Compound & System & Functional & Remark & Result \\
\hline
bare Ru(0001) slab & (2,4-dimethylpentadienyl)(ethylcyclopentadienyl)ruthenium adsorbed on a full inhibitor layer of butylphosphonic acid (bound by BuPO3H2 → PC4H10O3* + ½ H2; 5.7 per nm²), less one molecule per cell,, A = 1.57 nm², P = 10 Pa & transition-state theory on r2SCAN+rVV10 & not checked against measurements; the reference layer relaxed to a lower form; with estimated vibrations & lg θ$_{eq}$ for molecular adsorption at 250 °C, with no reactions considered -10.3 \\
Si–O bond cleavage in Si(OSiH$_3$)$_2$F-OSiH$_3$ (a cluster model of SiO$_2$) by NH$_3$ in aqueous solution & extra explicit waters: 3, etchant: 1 M, mechanism: associative & ωB97M-V/SMD//B3LYP-D4 & this method missed its lab check & electronic energy of the pre-reaction complex with respect to the separated reactants -34.9 kJ/mol; electronic energy of transition state 1 (silicon–nitrogen bond formation) referenced to the infinitely separated reactants -13.6 kJ/mol; E$_{el}$(INT1, adduct) − E$_{el}$(separated reactants) -52.4 kJ/mol; electronic energy of the second transition state (formation of the Si–O bond) with respect to the isolated reactants -29.7 kJ/mol; E$_{el}$(INT2, adduct) − E$_{el}$(separated reactants) -50.6 kJ/mol; ΔE(TS3) vs. separated reactants (3 H transfers) -8.0 kJ/mol \\